Simulation summary

compound  space group  method  result
WIn₂O₆  P3̄1m, No. 162  SevenNet-0+D3(BJ) (machine-learned potential)  shear modulus (VRH average) 81.88 GPa; E_Hill 215.2 GPa; C11 307.7 GPa; C12 158.8 GPa; C13 146.9 GPa; C33 236.1 GPa
Ni₂CuAgO₄  P6̄m2, No. 187  PET-OMat-S (machine-learned potential)  shear modulus (VRH average) 33.19 GPa; E_Hill 91.54 GPa; C11 157.6 GPa; C12 79.36 GPa; C13 88.65 GPa; C33 399.1 GPa
ZnBeI₃Br  P1, No. 1  rVV10  shear modulus (VRH average) 5.24 GPa; E_Hill 13.66 GPa; frequency of the highest optical mode at Γ in the computed cell 433.9 1/cm; alloy formation enthalpy from the I222 parent compounds BeZnI₄ and BeZnBr₄ 4.142 meV atom⁻¹; Poisson's ratio (Voigt–Reuss–Hill average) 0.304
Y₅SbBi₄  Immm, No. 71  SevenNet-l3i5 (machine-learned potential)  shear modulus (VRH average) 24.18 GPa; E_Hill 63.31 GPa; Poisson's ratio (Voigt–Reuss–Hill average) 0.309; polycrystalline longitudinal sound velocity 3.444 km/s; transverse elastic wave velocity in the polycrystal 1.810 km/s; Debye temperature from elastic constants 190.7 K
AuSr₂Sb  P4/mmm, No. 123  PET-OMAD-S (machine-learned potential)  shear modulus (VRH average) 24.19 GPa; E_Hill 60.75 GPa; ΔE (vs. Fm3̄m phase) 69.54 meV atom⁻¹; Poisson's ratio (Voigt–Reuss–Hill average) 0.256; polycrystalline longitudinal sound velocity 3.233 km/s; transverse elastic wave velocity in the polycrystal 1.852 km/s
RhRuCa₂Ge₂  P4̄m2, No. 115  PET-OMat-S (machine-learned potential)  shear modulus (VRH average) 38.92 GPa; E_Hill 96.98 GPa; C11 146.3 GPa; C12 49.48 GPa; C13 37.87 GPa; C33 70.57 GPa
GaIrS  Pmn2₁, No. 31  PET-OMat-S (machine-learned potential)  shear modulus (VRH average) 69.97 GPa; E_Hill 178.0 GPa; Poisson's ratio (Voigt–Reuss–Hill average) 0.272; polycrystalline longitudinal sound velocity 4.783 km/s; transverse elastic wave velocity in the polycrystal 2.677 km/s; Debye temperature from elastic constants 347.3 K
CuGdO₂  P6₃/mmc, No. 194  MACE-MPA-0 (machine-learned potential)  shear modulus (VRH average) 35.42 GPa; E_Hill 96.72 GPa; C11 177.5 GPa; C12 67.01 GPa; C13 92.61 GPa; C33 241.6 GPa